First-principles data

| crystal | system | theory | remark | result |
|---|---|---|---|---|
| Si0.5Ge0.5(100)-(2×1), with one H on each dimer atom | etch step H(g) → H (on the site's neighbour Ge), with the surface's Ge-Ge parted (the first reaction of H• near the Ge-Ge back bond of (*Ge)(*Si)(*SiH)GeH), near the site: one Ge that starts bonded to Si at 2.38, Ge at 2.44, Ge at 2.44 and Ge at 2.46 Å, 1.22 nm² cell | r²SCAN+rVV10 | one random arrangement of the alloy | zero-point term in the energy of reaction, referenced to the separated reactants 0.18 eV |
| α-cristobalite SiO2(101) with 4.9 single silanols per nm² | etch step (*O)3Si(OH) + HF(g) + NH3(g) → (*O)2SiF(OH) + *OH + NH3(g) (HF breaking the Si-O back bond, with NH3 as the proton's relay), 1.63 nm² cell | r²SCAN+rVV10 | - | zero-point correction to ΔE_r, non-interacting reactants to non-interacting products 0.12 eV |
| a-Si₂N₂O (1.7 NH₂ nm⁻², 3.4 OH nm⁻², 3.4 NH nm⁻²) | etch step (*O)Si(OH)3 + H2O(g) → *OH + Si(OH)4(g) (H2O breaking the last Si-O back bond; once the site has reacted with 2 H2O), four-coordinate Si site, Si-O = 1.62/1.62/1.63/1.63 Å in the initial state, 1.62 Å bond dissociates, 1.18 nm² periodic cell | r²SCAN+rVV10 | its edge-sharing tetrahedra may be unusually reactive; one patch of a glass that a learned potential made; one site of one small amorphous model; the surface is metastable, as it has a lower form | ZPVE term in ΔE_r (sep. reactants → sep. products) 0.01 eV |
| pristine wurtzite ZnO(101̄0) | etch step *ZnCl + HCl(g) → *ZnCl-Cl + H (on 1 O), where Cl is shared with Zn (HCl splitting its H-Cl bond; once the site has reacted with 1 HCl), periodic slab with a lateral area of 1.34 nm² | r²SCAN+rVV10 | - | zero-point term in the energy of reaction, referenced to the separated reactants 0.14 eV |
| clean (101̄0)-oriented GaN surface | reaction Si2H6(g) → SiH3* + SiH3* (dissociative adsorption; SiH3 goes to the Ga atom and SiH3 to the N atom) at two bonded surface atoms (bare Ga and bare N), 1.32 nm² slab cell | r²SCAN+rVV10 | - | change in the product's energy relative to the separated reactants on including ZPE 0.07 eV |
| W(110) clean surface | reaction CCTBA → CO* + C11H10Co2O5* (dissociative adsorption), 1.13 nm² slab cell | r²SCAN+rVV10 | - | change in the product's energy relative to the separated reactants on including ZPE -0.13 eV |
| Ge(100)-(2×1), with one H on each dimer atom | etch step (*Ge)GeH3 + *Ge-H → *Ge + *Ge + GeH4(g) (GeH4 leaving, with a neighbour's H; once the site has reacted with 2 H2), 1.28 nm² cell | r²SCAN+rVV10 | may include the relief of strain in an etched pit | ΔZPE of reaction to the separated products -0.06 eV |